orthorhombic Ir2GaO6 (space group Cmmm, no. 65), (010) surface plane, slab: large by r²SCAN → adsorption energy of OOH by r2SCAN 3.96 eV